With r2SCAN+rVV10, we obtain for Mg<sub>2</sub>VN<sub>3</sub> (#36) a volume of 11.9 Å³/atom.